Computed values

rhombohedral ZnAlAsSe (R3m, no. 160), point defect O_As | r²SCAN with HSE06 band edges | transition level ε(+/-) measured from the VBM: 1.56 eV | transition level ε(+/-) measured down from the CBM: 0.86 eV